Simulation summary

AlN by rSCAN -> computed VBM–CBM gap 4.76 eV [experiment: band gap = 6.2 eV (wurtzite, 298 K)]
trigonal MgZn2S2Se [P3m1, trigonal], +3% (0001) biaxial strain by vdW-DF-C09 -> computed E_g^dir 1.667 eV
rocksalt CsCl by DFT-LDA -> computed VBM–CBM gap 4.73 eV [experiment: CsCl (Pm-3m): band gap = 8.1 eV]
BaSnO2 [P4mm], -0.75% biaxial strain in the (001) plane by PET-OMAD-S (machine-learned potential) -> atomic volume 17.9 Å3/atom
tetragonal Ba2ZrPbO6 [P4/mmm, tetragonal], biaxially strained by +2.4% in the (001) plane, cell otherwise fixed by DFT (PBEsol) (remark: without LO-TO splitting) -> top zone-centre optical mode 679 cm⁻¹
orthorhombic WSnS4 [Pmma, orthorhombic] by PBE+D3(BJ) -> density of states within about 0.4 eV of the Fermi energy 0.318 states/eV per atom
orthorhombic Mg3SeTe2 [Imm2, orthorhombic], +2.25% (010) biaxial strain by CHGNet 0.3.0 (machine-learned potential) -> strain energy E_s 3.774 meV atom⁻¹, mean in-plane stress (negative in compression) 0.880 GPa
trigonal SrCeO3 [P3m1, trigonal], +1.6% (0001) biaxial strain by CHGNet 0.3.0 (machine-learned potential) -> strain energy E_s 4.955 meV atom⁻¹, mean in-plane stress (negative in compression) 3.099 GPa
orthorhombic PbSiGe2 [Pmm2, orthorhombic], +0.8% strain applied along the [100] axis by DFT (PBEsol) -> atomic volume 26.1 Å3/atom
trigonal Mo2SeTe3 [P3m1, trigonal], +2% strain applied along the [0001] axis by HSE06@PBE -> computed E_g^dir 1.256 eV
rock-salt CaTe [Fm-3m], at 0.5 GPa by HSE06+D3(BJ) -> computed E_g^dir 3.565 eV
monoclinic ZrSiN2O [Cc, monoclinic] by DFT (PBEsol) -> min. optical phonon freq. at Γ (imag. as negative) 119.3 cm⁻¹